{"formula": "LiHfZrRh2CuSn2", "sg": "R3m", "xc": "r²SCAN+rVV10", "mass density [g/cm3]": 9.90, "formation energy ΔEcp relative to the most competing phases [meV atom⁻¹]": 28, "atomization energy per atom [eV atom⁻¹]": 5.31}
{"formula": "NaCoGe2O6", "sg": "C2/m", "xc": "DFT (r2SCAN)", "mass density [g/cm3]": 4.55, "formation energy ΔEcp relative to the most competing phases [meV atom⁻¹]": 18, "atomization energy per atom [eV atom⁻¹]": 4.78}
{"formula": "CrB-type SrGe", "sg": "Cmcm", "xc": "r²SCAN+rVV10", "mass density [g/cm3]": 4.69, "formation energy ΔEcp relative to the most competing phases [meV atom⁻¹]": -48, "atomization energy per atom [eV atom⁻¹]": 3.74, "density of states at the Fermi energy [per eV per atom]": 0.27}
{"formula": "Li2FeCoAs2", "sg": "P-4m2", "xc": "DFT (r2SCAN)", "mass density [g/cm3]": 5.13, "formation energy ΔEcp relative to the most competing phases [meV atom⁻¹]": 36, "atomization energy per atom [eV atom⁻¹]": 3.52, "density of states at the Fermi energy [per eV per atom]": 0.34}